Computed values

DFT-r2SCAN gives Sr3AlN3 (P63/m) an average frequency weighted by the Sr partial VDOS of 133 1/cm, an average frequency weighted by the Al partial VDOS of 405 1/cm and an average frequency weighted by the N partial VDOS of 403 1/cm. DFT-r2SCAN predicts that rhombohedral Gd1 O3 Sc1 (R-3, No. 148) has an average frequency weighted by the Gd partial VDOS of 136 1/cm, an average frequency weighted by the Sc partial VDOS of 282 1/cm and an average frequency weighted by the O partial VDOS of 395 1/cm. DFT-r2SCAN gives τ-MnAl an average frequency weighted by the Mn partial VDOS of 198 1/cm and an average frequency weighted by the Al partial VDOS of 283 1/cm. r²SCAN+rVV10 gives rock-salt LuBi (Fm-3m, No. 225) an average frequency weighted by the Lu partial VDOS of 89 1/cm and an average frequency weighted by the Bi partial VDOS of 90 1/cm. DFT-r2SCAN gives tetragonal Ag1 F1 Sr1 Te1 (P4/nmm, No. 129) an average frequency weighted by the Ag partial VDOS of 68 1/cm, an average frequency weighted by the Sr partial VDOS of 116 1/cm, an average frequency weighted by the Te partial VDOS of 99 1/cm and an average frequency weighted by the F partial VDOS of 228 1/cm. DFT-r2SCAN gives monoclinic Na5 P3 Sn1 (P21/c, No. 14) an average frequency weighted by the Na partial VDOS of 147 1/cm, an average frequency weighted by the Sn partial VDOS of 132 1/cm and an average frequency weighted by the P partial VDOS of 211 1/cm. DFT-r2SCAN predicts that RbLaO2 (R-3m) has an average frequency weighted by the Rb partial VDOS of 85 1/cm, an average frequency weighted by the La partial VDOS of 134 1/cm and an average frequency weighted by the O partial VDOS of 292 1/cm. DFT-r2SCAN predicts that orthorhombic B1 F4 Rb1 (Pnma, No. 62) has an average frequency weighted by the Rb partial VDOS of 79 1/cm, an average frequency weighted by the B partial VDOS of 908 1/cm and an average frequency weighted by the F partial VDOS of 338 1/cm.